Calculated properties

r2SCAN+rVV10 run on glassy SiO2 of low density, one NH3 molecule, at rest in the deepest energy well of a single cell, centered 2.16 Å from the closest atom of the undisturbed matrix, with a closest contact of 1.90 Å between N and Si (remark: the glass is a bond-switching model) finished: harmonic vibrational frequency of the guest's 7th highest mode with the glass atoms frozen = 830 1/cm, harmonic vibrational frequency of the guest's 8th highest mode with the glass atoms frozen = 750 1/cm, harmonic vibrational frequency of the guest's 9th highest mode with the glass atoms frozen = 480 1/cm, harmonic vibrational frequency of the guest's 10th highest mode with the glass atoms frozen = 300 1/cm, harmonic vibrational frequency of the guest's 11th highest mode with the glass atoms frozen = 180 1/cm, harmonic vibrational frequency of the guest's 12th highest mode with the glass atoms frozen = 120 1/cm